Simulation summary

With HSE06 (partly with r²SCAN force constants) + T-matrix and Boltzmann transport, we obtain for Mo on Ga's site in wurtzite GaN (space group P63mc) (charge +3, no free-carrier scattering, 1e20 defects/cm³, averaged over directions) (remark: the same calculation in r2SCAN missed its lab check on dopants that give free carriers; the defect's scattering is probably a little low; from a small supercell, whose images affect the defect strongly) a lattice thermal conductivity at 300 K with defect scattering from force-constant changes only of 127 W/m·K.
Calculations on Y_Ge in germanium-I (charge -1, Y relaxed off the site, no free-carrier scattering, 1e20 defects/cm³) with HSE06 (partly with r²SCAN force constants) + T-matrix and Boltzmann transport (remark: the same calculation in r2SCAN missed its lab check on dopants that give free carriers; from a small supercell, whose images affect the defect strongly; rough, as an atom is too loosely held to be harmonic) yield a LTC at 300 K with a 20 nm boundary MFP of 5.57 W/m·K, a LTC at 300 K with a 100 nm boundary MFP of 9.03 W/m·K and a LTC at 300 K with a 1000 nm boundary MFP of 12.6 W/m·K.
With PBEsol (partly with r²SCAN force constants) + T-matrix and Boltzmann transport, we obtain for the carbon monovacancy (V_C) in 4H-silicon carbide (space group P63mc) (4H polytype, hexagonal (h) C site, charge +2, no free-carrier scattering, 1e20 defects/cm³, averaged over directions) (remark: the same calculation in r2SCAN missed its lab check on dopants that give free carriers; the defect's scattering is probably a little low; from a small supercell, whose images affect the defect strongly; a lower structure may have been missed; this charge state may not be the stable one) a LTC at 300 K with a 20 nm boundary MFP of 23.8 W/m·K, a LTC at 300 K with a 100 nm boundary MFP of 47.4 W/m·K and a LTC at 300 K with a 1000 nm boundary MFP of 81.1 W/m·K.
Calculations on P_Ga in ZB gallium arsenide (neutral) with HSE06 (partly with r²SCAN force constants) + T-matrix and Boltzmann transport (remark: the same calculation in r2SCAN missed its lab check; from a small supercell, whose images affect the defect strongly; the force constants are rough) yield a lattice thermal conductivity at 300 K for a defect concentration of 1 × 10¹⁷ cm⁻³ of 45.7 W/m·K, a lattice thermal conductivity κ_L (300 K, 1e18 defects/cm³) of 42.4 W/m·K, a 300 K lattice thermal conductivity at a defect density of 1E19 cm-3 of 31.7 W/m·K, a κ_L at 300 K with 1 × 10²⁰ defects/cm³ of 16.3 W/m·K and a κ_lat(300 K) at a defect concentration of 1×10²¹ cm⁻³ of 4.94 W/m·K.
Calculations on Li on In's site in ZnInGaO4 (space group R3m) (ordered model, charge -2, no free-carrier scattering, 1e20 defects/cm³, averaged over directions) with HSE06 (partly with r²SCAN force constants) + T-matrix and Boltzmann transport (remark: the same calculation in r2SCAN missed its lab check on dopants that give free carriers; the defect's scattering is probably a little low; the real, disordered material conducts heat much less well; rough, as an atom is too loosely held to be harmonic) yield a LTC at 300 K with a 20 nm boundary MFP of 4.84 W/m·K, a LTC at 300 K with a 100 nm boundary MFP of 8.08 W/m·K and a LTC at 300 K with a 1000 nm boundary MFP of 13.4 W/m·K.
Calculations on Nb_C in carbon (C) (space group Fd-3m) (charge +1, Nb relaxed off the site, no free-carrier scattering, 1e20 defects/cm³) with PBEsol (partly with r²SCAN force constants) + T-matrix and Boltzmann transport (remark: the same calculation in r2SCAN missed its lab check on dopants that give free carriers; from a small supercell, whose images affect the defect strongly) yield a LTC at 300 K with a 20 nm boundary MFP of 58.7 W/m·K, a LTC at 300 K with a 100 nm boundary MFP of 140 W/m·K and a LTC at 300 K with a 1000 nm boundary MFP of 237 W/m·K.
Calculations on Se_N in wurtzite aluminum nitride (charge -1, no free-carrier scattering, 1e20 defects/cm³, averaged over directions) with HSE06 (partly with r²SCAN force constants) + T-matrix and Boltzmann transport (remark: the same calculation in r2SCAN missed its lab check on dopants that give free carriers; the defect's scattering is probably a little low) yield a lattice thermal conductivity at 300 K with defect scattering from force-constant changes only of 170 W/m·K.
With r²SCAN + T-matrix and Boltzmann transport, we obtain for Zn on Ga's site in α-Ga2O3 (space group R-3c) (charge -1, no free-carrier scattering, 1e20 defects/cm³, averaged over directions) (remark: this method missed its lab check on dopants that give free carriers; the defect's scattering is probably a little low) a LTC at 300 K with a 20 nm boundary MFP of 5.82 W/m·K, a LTC at 300 K with a 100 nm boundary MFP of 9.03 W/m·K and a LTC at 300 K with a 1000 nm boundary MFP of 13.4 W/m·K.
Calculations on S on As's site in zinc-blende InAs (space group F-43m) (charge +1, no free-carrier scattering, 1e20 defects/cm³) with HSE06 (partly with r²SCAN force constants) + T-matrix and Boltzmann transport (remark: the same calculation in r2SCAN missed its lab check on dopants that give free carriers; the defect's scattering is probably a little low) yield a LTC at 300 K with a 20 nm boundary MFP of 3.23 W/m·K, a LTC at 300 K with a 100 nm boundary MFP of 7.21 W/m·K and a LTC at 300 K with a 1000 nm boundary MFP of 15.1 W/m·K.
With r²SCAN + T-matrix and Boltzmann transport, we obtain for interstitial Cu in zinc-blende GaP (space group F-43m) (charge +1, no free-carrier scattering, 1e20 defects/cm³) (remark: this method missed its lab check on dopants that give free carriers; the defect's scattering is probably a little low; may not be converged in the phonon mesh) a phonon thermal conductivity at 300 K including only the defect's force-constant perturbation and not its mass of 59.3 W/m·K.
Calculations on C_Zr in monoclinic zirconium dioxide (space group P21/c) (neutral, C relaxed off the site, like an interstitial beside a vacancy, 1e20 defects/cm³, averaged over directions) with PBEsol (partly with r²SCAN force constants) + T-matrix and Boltzmann transport (remark: the same calculation in r2SCAN missed its lab check; the host's anharmonic force constants fit less well than usual) yield a phonon thermal conductivity at 300 K with the defect's mass mismatch but unchanged force constants of 10.3 W/m·K and a lattice thermal conductivity at 300 K with defect scattering from force-constant changes only of 7.79 W/m·K.
Calculations on aluminum antimonide (AlSb) (space group F-43m) with HSE06 (partly with r²SCAN force constants) + Boltzmann transport (3- and 4-phonon and isotope scattering) (remark: only informally compared with measurements) yield a LTC at 300 K with a 20 nm boundary MFP of 6.60 W/m·K, a LTC at 300 K with a 100 nm boundary MFP of 18.9 W/m·K and a LTC at 300 K with a 1000 nm boundary MFP of 46.1 W/m·K.
Calculations on I_Si in c-silicon (charge +1, no free-carrier scattering, 1e20 defects/cm³) with r²SCAN + T-matrix and Boltzmann transport (remark: this method missed its lab check on dopants that give free carriers; rough, as its electronic state depends on the k-points) yield a phonon thermal conductivity at 300 K with the defect's mass mismatch but unchanged force constants of 73.5 W/m·K and a lattice thermal conductivity at 300 K with defect scattering from force-constant changes only of 72.9 W/m·K.
Calculations on Fe on Al's site in alpha-Al2O3 (space group R-3c) (charge +2, 3 unpaired electrons, no free-carrier scattering, 1e20 defects/cm³, averaged over directions) with PBEsol (partly with r²SCAN force constants) + T-matrix and Boltzmann transport (remark: the same calculation in r2SCAN missed its lab check on dopants that give free carriers; the defect's scattering is probably a little low; leaves out scattering by the defect's spin or reorientation) yield a LTC at 300 K with a 20 nm boundary MFP of 11.0 W/m·K, a LTC at 300 K with a 100 nm boundary MFP of 17.7 W/m·K and a LTC at 300 K with a 1000 nm boundary MFP of 26.2 W/m·K.
Calculations on Ga_Si in beta-silicon nitride (space group P63/m) (charge -1, no free-carrier scattering, averaged over directions) with HSE06 (partly with r²SCAN force constants) + T-matrix and Boltzmann transport (remark: the same calculation in r2SCAN missed its lab check on dopants that give free carriers; the defect's scattering is probably a little low; this method makes the pure crystal's conductivity far too high) yield a lattice thermal conductivity at 300 K for a defect concentration of 1 × 10¹⁷ cm⁻³ of 204 W/m·K, a lattice thermal conductivity κ_L (300 K, 1e18 defects/cm³) of 199 W/m·K, a 300 K lattice thermal conductivity at a defect density of 1E19 cm-3 of 170 W/m·K, a κ_L at 300 K with 1 × 10²⁰ defects/cm³ of 93.7 W/m·K and a κ_lat(300 K) at a defect concentration of 1×10²¹ cm⁻³ of 38.4 W/m·K.
With PBEsol (partly with r²SCAN force constants) + T-matrix and Boltzmann transport, we obtain for B_Si in zinc-blende Ge0.5Si0.5 (ordered model, charge -1, no free-carrier scattering, 1e20 defects/cm³) (remark: the same calculation in r2SCAN missed its lab check on dopants that give free carriers; the real, disordered material conducts heat much less well) a LTC at 300 K with a 20 nm boundary MFP of 8.37 W/m·K, a LTC at 300 K with a 100 nm boundary MFP of 19.8 W/m·K and a LTC at 300 K with a 1000 nm boundary MFP of 45.1 W/m·K.